Computed values

an O vacancy with added N near the interface of amorphous HfO2 on amorphous In3GaZn2O8, 0.5 Å into the amorphous In3GaZn2O8 from interface 1 | DFT-HSE06 (remark: one site in one model; the passivant doesn't stay bonded at the defect; its depth differs with its charge) | IAO charge of the N atom, charge state +4: 0.05 e